Simulation summary

At the transition-state theory on optB88-vdW//r2SCAN+rVV10 (no better than guessing on published processes) level, the initial uptake of tetrakis(dimethylamido)zirconium with no inhibitor on bare W(110) versus amorphous SiO2 with 4.1 OH per nm² (precursor at 10 Pa) (remark: r2SCAN+rVV10 missed its lab check on sticking probabilities; first steps on ideal surfaces, not a film's selectivity; one patch of a glass that a learned potential made; the slab has a lower form; this approach missed its lab check on selectivity; uptake on SiO2 may be too high; uptake on W(110) may be too high) shows a log10 of the uptake rate ratio of W(110) to SiO2 at 150 °C of 0.0, a log10 of the uptake rate ratio of W(110) to SiO2 at 250 °C of 0.0 and a log10 of the uptake rate ratio of W(110) to SiO2 at 350 °C of 0.0.